formula, symmetry, case, functional, calculated band gap [eV], experimental value
HgSc4As4Se, R3m, "+3% uniaxial deformation along [11-20], cell otherwise fixed", HSE, 2.1, -
ZrCo2Si2, I4/mmm, -, HSE, 0.0, -
LiZnP, F-43m, -, GGA-PBEsol, 1.1, band gap 2.04 eV (direct)
RbMgTlF4, I4mm, +2.4% equibiaxial strain in (001), WC, 4.3, -
Cu3Ga, Pm-3m, -, optB88-vdW, 0.0, -
PTeS2, P1, -, evGW@r2SCAN, 2.1, -
CsMg4PAs2, P4/mmm, +1% biaxial strain in the (100) plane, HSE, 2.0, -
ordered NI0.5Br0.5Cl, P-1, -, DD-RSH-CAM, 3.8, -
Si2N2O, Cmc21, "+4.5% biaxial strain in the (001) plane, other dimensions held", HSE, 5.8, -
Cd4ZnSTe4, R3m, "-1.5% biaxial strain in the (11-20) plane, other dimensions held", r2SCAN0, 2.1, -
Y2In2GaN5, R-3m, -0.75% equibiaxial strain in (10-10), r2SCANh, 2.4, -
Nb2Pt, I4/mcm, -1.6% equibiaxial strain in (001), DFT-LDA, 0.0, "unstrained Nb2Pt (P42/mnm): band gap 0 eV (a metal, no gap)"